Calculated properties

Crystal, Space group, System, Method, Remark, Result
ordered Hf0.5Zr0.5O2, "Pc, monoclinic", "pair made of F substituting for O and Y substituting for Zr, polar orthorhombic phase, Hf and Zr in alternate (001) planes, charge +1, spin 1/2, on the O site with 1 Hf and 2 Zr at a mean 2.11 Å, about C1 symmetry, nucleus: Zr with 7 O at 1.99 to 2.27 Å, 3.11 Å from the atom with the most spin", HSE06, "a lower, rearranged state exists; the isotropic part is numerically unsure by about 3 MHz; the isotropic part lacks core polarization", principal ⁹¹Zr hyperfine value (smallest in size) 2.14 MHz; principal ⁹¹Zr hyperfine value (middle in size) 2.88 MHz; principal ⁹¹Zr hyperfine value (largest in size) 3.08 MHz
gas-phase reaction Pt(acac)2 + SiH2Cl2 → Pt(SiHCl2)(acac) + Hacac, -, "Hacac: acetylacetone (enol), acac: acetylacetonate", r2SCAN-D4//ωB97X-D3(BJ), not checked against measurements; an atom bridges the metal and another atom in the product, reaction enthalpy at 298 K 47.6 kJ/mol